GGA-PBEsol predicts that Cu self-diffusion in bulk fcc Cu (remark: the same calculation in r2SCAN missed its lab check) has a formation energy of a Cu vacancy, E$_{f}$^vac of 1.26 eV and a Cu self-interstitial formation energy of 3.62 eV.